DFT results

HgZn5Te6 (space group #146), neutral zinc-on-tellurium antisite defect (Zn_Te) (site 2 of 4), 24-atom supercell, elemental reference states by r2SCAN+D3(BJ) -> formation energy 4.11 eV
Y2HfPt3Si4 (space group P-4m2), neutral Pt vacancy (8-fold site), 30-atom cell, from the pure elements by MACE-MPA-0 (machine-learned potential) -> formation energy 3.39 eV
PdTa2Te6 (space group #12), neutral palladium-on-tellurium antisite defect (Pd_Te) (site 3 of 3), 27-atom supercell, elemental reference states by r2SCAN+rVV10 -> formation energy 1.23 eV
TiTaCo3Cu (space group #160), neutral missing titanium atom (v_Ti), 24-atom supercell, elemental reference states by PET-OMat-S (machine-learned potential) -> formation energy 2.63 eV